| Compound | Symmetry | Method | Remark | Result |
|---|---|---|---|---|
| Nb5As2P3 | P-6m2, No. 187 | PBEsol | - | C33 391.1 GPa; C44 191.8 GPa; Poisson's ratio (Hill) 0.245; polycrystalline longitudinal sound velocity 6.878 km/s; aggregate shear-wave velocity VS 3.995 km/s; elastic Debye temperature θD 521.8 K |
| TaWGeSi3 | P4mm, No. 99 | PBEsol | - | C33 456.6 GPa; C44 201.1 GPa; Poisson's ratio (Hill) 0.175; polycrystalline longitudinal sound velocity 6.473 km/s; aggregate shear-wave velocity VS 4.062 km/s; elastic Debye temperature θD 549.4 K |
| InAl2P2Sb | P3m1, No. 156 | PBEsol | - | C33 127.7 GPa; C44 23.03 GPa; Poisson's ratio (Hill) 0.318; HV (empirical estimate) 3.897 GPa; polycrystalline longitudinal sound velocity 4.924 km/s; aggregate shear-wave velocity VS 2.544 km/s |
| GeGa2Te4 | R-3m, No. 166 | LDA | - | C33 40.04 GPa; C44 6.83 GPa; Poisson's ratio (Hill) 0.356; polycrystalline longitudinal sound velocity 2.932 km/s; aggregate shear-wave velocity VS 1.385 km/s; elastic Debye temperature θD 156.7 K |
| Cs2InScS4 | P-3m1, No. 164 | LDA | - | C33 109.4 GPa; C44 28.34 GPa; Poisson's ratio (Hill) 0.278; polycrystalline longitudinal sound velocity 4.456 km/s; aggregate shear-wave velocity VS 2.472 km/s; elastic Debye temperature θD 281.8 K |
| Si7C | I-42m, No. 121 | r2SCAN | - | C33 202.0 GPa; C44 102.6 GPa; Poisson's ratio (Hill) 0.208; HV (empirical estimate) 12.85 GPa; polycrystalline longitudinal sound velocity 9.553 km/s; aggregate shear-wave velocity VS 5.803 km/s |
| BaAuZn2Ga | I4mm, No. 107 | PBEsol | - | C33 84.03 GPa; C44 24.81 GPa; direction-averaged Drude plasma frequency 4.281 eV; basal-plane Drude plasma energy ħω_p 4.245 eV; Drude plasma energy ħω_p along the c axis 4.352 eV; directionally averaged resistivity–mean free path product 16.94 10⁻¹⁶ Ω m² |
| LaTaNbIr2 | I-4m2, No. 119 | PBEsol | - | C33 212.4 GPa; C44 49.41 GPa; Poisson's ratio (Hill) 0.350; polycrystalline longitudinal sound velocity 4.324 km/s; aggregate shear-wave velocity VS 2.078 km/s; elastic Debye temperature θD 253.0 K |
| SnGe3Pb8 | P3m1, No. 156 | PBEsol | - | C33 54.77 GPa; C44 12.22 GPa; Poisson's ratio (Hill) 0.345; polycrystalline longitudinal sound velocity 2.604 km/s; aggregate shear-wave velocity VS 1.267 km/s; elastic Debye temperature θD 128.6 K |
| ZrTi2MoGe2 | P4mm, No. 99 | PBEsol | - | C33 308.4 GPa; C44 74.08 GPa; direction-averaged Drude plasma frequency 3.677 eV; basal-plane Drude plasma energy ħω_p 4.142 eV; Drude plasma energy ħω_p along the c axis 2.499 eV; directionally averaged resistivity–mean free path product 13.70 10⁻¹⁶ Ω m² |
| RbNaCdF6 | P312, No. 149 | LDA | doubtful: it relaxed to a cell whose proportions differ from the given one's by over 8% | C33 26.90 GPa; C44 17.47 GPa; Poisson's ratio (Hill) 0.400; polycrystalline longitudinal sound velocity 3.231 km/s; aggregate shear-wave velocity VS 1.317 km/s; elastic Debye temperature θD 172.7 K |
| Ca2LaP2 | R-3m, No. 166 | rVV10 | - | C33 37.85 GPa; C44 2.93 GPa; Poisson's ratio (Hill) 0.327 |